Simulation summary

Crystal & Symmetry & Case & Method & Result \\
\hline
orthorhombic SnGe2(1 1 0) slab & Imma & 8.0 Å film, hydrogen-capped & HSE06 hybrid DFT & IP 5.09 eV \\
hexagonal Cu3Sn & P6_3/mmc & Cd_Cu center, 1 in 18 & HSE03 & electronic DOS in a window of about ±0.4 eV centered on the Fermi energy 0.214 states/eV per atom \\